| formula | symmetry | system | method | remark | total energy with respect to the Amm2 configuration with 39% unlike-atom pairs [meV/atom] |
|---|---|---|---|---|---|
| Ni2PAs | Amm2 | Amm2 order with 50% unlike pairs | r²SCAN | doubtful: it includes the strain energy of another functional's geometry | -2.340 |